{"compound": "Ga5Rh2Sc5", "space_group": "Immm, no. 71", "method": "r2SCAN meta-GGA", "density [g/cm³]": 6.00, "E_hull (compound itself excluded from the hull) [meV atom⁻¹]": 35, "cohesive energy per atom [eV/atom]": 4.57, "DOS at EF [per eV per atom]": 0.72}
{"compound": "Ba2Nb2O7", "space_group": "C2/m", "method": "r2SCAN meta-GGA", "density [g/cm³]": 4.23, "E_hull (compound itself excluded from the hull) [meV atom⁻¹]": 105, "cohesive energy per atom [eV/atom]": 6.43}
{"compound": "2H-YCuO2", "space_group": "P63/mmc", "method": "r2SCAN+U+rVV10", "density [g/cm³]": 5.03, "E_hull (compound itself excluded from the hull) [meV atom⁻¹]": 25}
{"compound": "BaO3Zr", "space_group": "I4/mcm, no. 140", "experiment": "BaO3Zr (Pm-3m): density = 6.26 g/cm³ (pycnometry)", "method": "r2SCAN meta-GGA", "density [g/cm³]": 6.18, "E_hull (compound itself excluded from the hull) [meV atom⁻¹]": -52, "cohesive energy per atom [eV/atom]": 6.85}
{"compound": "AlGeTe", "space_group": "R-3m", "method": "r2SCAN+rVV10", "density [g/cm³]": 4.47, "E_hull (compound itself excluded from the hull) [meV atom⁻¹]": -36, "cohesive energy per atom [eV/atom]": 3.77}
{"compound": "Al5Ho3O12 garnet", "experiment": "density = 6.3 g/cm³ (garnet)", "method": "HSE06 hybrid DFT", "density [g/cm³]": 6.38, "E_hull (compound itself excluded from the hull) [meV atom⁻¹]": -24}
{"compound": "Ti2SnSi3", "space_group": "C2221", "method": "r2SCAN meta-GGA", "density [g/cm³]": 5.25, "E_hull (compound itself excluded from the hull) [meV atom⁻¹]": 205, "cohesive energy per atom [eV/atom]": 4.77, "DOS at EF [per eV per atom]": 0.35}
{"compound": "MgGeP2", "space_group": "I-42d", "experiment": "MgGeP2 (sphalerite, F-43m): density = 2.92 g/cm³ (298 K, X-ray)", "method": "r2SCAN meta-GGA", "density [g/cm³]": 2.99, "E_hull (compound itself excluded from the hull) [meV atom⁻¹]": 4, "cohesive energy per atom [eV/atom]": 3.49}
{"compound": "AlFeHf", "space_group": "Cmcm, no. 63", "method": "r2SCAN meta-GGA", "density [g/cm³]": 9.21, "E_hull (compound itself excluded from the hull) [meV atom⁻¹]": 17, "cohesive energy per atom [eV/atom]": 5.26, "DOS at EF [per eV per atom]": 0.55}
{"compound": "Ca16Ge15O48Zr", "space_group": "P-1, no. 2", "method": "r2SCANh", "density [g/cm³]": 5.16, "E_hull (compound itself excluded from the hull) [meV atom⁻¹]": 66}
{"compound": "F40Ga7OsSn8", "space_group": "P-1, no. 2", "method": "r2SCAN meta-GGA", "density [g/cm³]": 5.06, "E_hull (compound itself excluded from the hull) [meV atom⁻¹]": 80, "cohesive energy per atom [eV/atom]": 4.17}
{"compound": "Co3P2Sc", "space_group": "C2/m, no. 12", "method": "r2SCAN meta-GGA", "density [g/cm³]": 6.52, "E_hull (compound itself excluded from the hull) [meV atom⁻¹]": 22, "cohesive energy per atom [eV/atom]": 5.02, "DOS at EF [per eV per atom]": 0.34}
{"compound": "AlCuMg2Se4", "space_group": "I-4, no. 82", "method": "r2SCAN+rVV10", "density [g/cm³]": 4.00, "E_hull (compound itself excluded from the hull) [meV atom⁻¹]": 26, "cohesive energy per atom [eV/atom]": 3.87}
{"compound": "CoHfSn", "space_group": "F-43m, no. 216", "system": "spin-paired calculation", "method": "r2SCAN meta-GGA", "density [g/cm³]": 10.50, "cohesive energy per atom [eV/atom]": 5.11, "DOS at EF [per eV per atom]": 1.804}
{"compound": "C2TaTh", "space_group": "R-3m, no. 166", "system": "spin-paired calculation", "method": "r2SCAN meta-GGA", "density [g/cm³]": 12.60, "cohesive energy per atom [eV/atom]": 7.76, "DOS at EF [per eV per atom]": 0.332}
{"compound": "Pt6SmTi", "space_group": "P4/mmm, no. 123", "method": "r2SCAN meta-GGA", "density [g/cm³]": 17.33, "E_hull (compound itself excluded from the hull) [meV atom⁻¹]": 4, "DOS at EF [per eV per atom]": 0.42}
{"compound": "Ca2MgPd2", "space_group": "Immm, no. 71", "method": "r2SCAN meta-GGA", "density [g/cm³]": 4.65, "E_hull (compound itself excluded from the hull) [meV atom⁻¹]": -13, "cohesive energy per atom [eV/atom]": 3.47, "DOS at EF [per eV per atom]": 0.41}
{"compound": "MgPt3", "space_group": "Pm-3m, no. 221", "method": "r2SCAN meta-GGA", "density [g/cm³]": 16.72, "E_hull (compound itself excluded from the hull) [meV atom⁻¹]": -45, "cohesive energy per atom [eV/atom]": 5.30, "DOS at EF [per eV per atom]": 0.95}
{"compound": "Ni7O48PbTa16", "space_group": "P-1, no. 2", "method": "r2SCAN+U", "density [g/cm³]": 8.50, "E_hull (compound itself excluded from the hull) [meV atom⁻¹]": 31}
{"compound": "Cs4KLiGa2F12", "space_group": "R-3m", "method": "r2SCAN+rVV10", "density [g/cm³]": 4.59, "E_hull (compound itself excluded from the hull) [meV atom⁻¹]": -5, "cohesive energy per atom [eV/atom]": 4.26}
{"compound": "OsCu72Si23", "space_group": "P-6m2", "method": "r2SCAN meta-GGA", "density [g/cm³]": 8.02, "E_hull (compound itself excluded from the hull) [meV atom⁻¹]": 63, "cohesive energy per atom [eV/atom]": 4.15, "DOS at EF [per eV per atom]": 0.28}
{"compound": "Al2Co2Si", "space_group": "P-3m1, no. 164", "method": "r2SCAN meta-GGA", "density [g/cm³]": 5.26, "E_hull (compound itself excluded from the hull) [meV atom⁻¹]": 31, "cohesive energy per atom [eV/atom]": 4.71, "DOS at EF [per eV per atom]": 0.59}
{"compound": "Al2Co3Sc", "space_group": "P-3m1, no. 164", "method": "r2SCAN meta-GGA", "density [g/cm³]": 6.07, "E_hull (compound itself excluded from the hull) [meV atom⁻¹]": 21, "cohesive energy per atom [eV/atom]": 4.67, "DOS at EF [per eV per atom]": 0.35}
{"compound": "Ir8As23N", "space_group": "Pm", "method": "HSE06 hybrid DFT", "density [g/cm³]": 9.14, "E_hull (compound itself excluded from the hull) [meV atom⁻¹]": 109}
{"compound": "CrIr4V3", "space_group": "Cmmm, no. 65", "method": "r2SCAN meta-GGA", "density [g/cm³]": 14.77, "E_hull (compound itself excluded from the hull) [meV atom⁻¹]": 23, "cohesive energy per atom [eV/atom]": 6.22, "DOS at EF [per eV per atom]": 0.71}
{"compound": "Zr3GeO", "space_group": "Cmcm", "method": "r2SCAN+rVV10", "density [g/cm³]": 7.22, "E_hull (compound itself excluded from the hull) [meV atom⁻¹]": 24, "cohesive energy per atom [eV/atom]": 6.63, "DOS at EF [per eV per atom]": 0.35}
{"compound": "ordered Cd0.8Zn0.2Te", "space_group": "R3m, no. 160", "method": "r2SCAN+rVV10", "density [g/cm³]": 5.75, "E_hull (compound itself excluded from the hull) [meV atom⁻¹]": 13, "cohesive energy per atom [eV/atom]": 2.44}
{"compound": "B20 NiSi", "space_group": "P213", "experiment": "NiSi (Pnma): density = 5.93 g/cm³", "method": "r2SCAN meta-GGA", "density [g/cm³]": 6.49, "E_hull (compound itself excluded from the hull) [meV atom⁻¹]": 108, "cohesive energy per atom [eV/atom]": 5.01, "DOS at EF [per eV per atom]": 0.31}
{"compound": "Cs2O8P2Ti", "space_group": "Pnma, no. 62", "method": "r2SCAN meta-GGA", "density [g/cm³]": 3.54, "E_hull (compound itself excluded from the hull) [meV atom⁻¹]": 8, "cohesive energy per atom [eV/atom]": 5.41}
{"compound": "CaO4Te", "space_group": "Pbcn, no. 60", "method": "r2SCAN+rVV10", "density [g/cm³]": 4.70, "E_hull (compound itself excluded from the hull) [meV atom⁻¹]": -37, "cohesive energy per atom [eV/atom]": 4.70}
{"compound": "LaSc15Ta16O64", "space_group": "C2", "method": "r2SCAN meta-GGA", "density [g/cm³]": 6.95, "E_hull (compound itself excluded from the hull) [meV atom⁻¹]": 11, "cohesive energy per atom [eV/atom]": 7.36}
{"compound": "AsMoNaO6", "space_group": "Pna2_1, no. 33", "method": "r2SCAN meta-GGA", "density [g/cm³]": 4.29, "E_hull (compound itself excluded from the hull) [meV atom⁻¹]": 48, "cohesive energy per atom [eV/atom]": 4.75}